Within r²SCAN+rVV10, SiSeF8 (space group I-4) is found to have a magnetization M of 0.00 μB per atom.

Mg4InPSe4 (space group Pmn21) was studied in r²SCAN+rVV10, where its magnetization M equals 0.00 μB per atom.

wurtzite cadmium(II) oxide (space group P63mc) was studied in r²SCAN, where its magnetization M equals 0.00 μB per atom.

rhombohedral BiAlO3 was studied in optB86b-vdW, where its magnetization M equals 0.00 μB per atom.

Within r²SCAN, MgTa2Mn (space group P4/mmm) is found to have a magnetization M of 0.93 μB per atom.

InC2 (space group P-3) was studied in r²SCAN+rVV10, where its magnetization M equals 0.00 μB per atom.

Within r²SCAN+U, Mn6CrO7 (space group C2/m) is found to have a magnetization M of 0.00 μB per atom.

Within r²SCAN+rVV10, Si3BP5 (space group P63/mmc) is found to have a magnetization M of 0.00 μB per atom.

Within r²SCAN, MnAl2 (space group I4/mmm) is found to have a magnetization M of 0.00 μB per atom.

Cr(NH3)4O(OH)·2H2O (space group Cm) was studied in r²SCAN+rVV10, where its magnetization M equals 0.00 μB per atom.

aluminum orthophosphate (AlPO4) (space group I-4) was studied in r²SCAN+rVV10, where its magnetization M equals 0.00 μB per atom.

Within r²SCAN+rVV10, Cs2CeF6 (space group C2/c) is found to have a magnetization M of 0.00 μB per atom.

InSi (space group P-43n) was studied in r²SCAN, where its magnetization M equals 0.00 μB per atom.

Within r²SCAN+rVV10, Pr2Cd3Sb4 (space group Cmc21) (remark: 4f moments left out) is found to have a magnetization M of 0.00 μB per atom.

Within r²SCAN+rVV10, In2SiS5 (space group Cmc21) is found to have a magnetization M of 0.00 μB per atom.

WReC2 (space group P63/mmc) was studied in r²SCAN, where its magnetization M equals 0.00 μB per atom.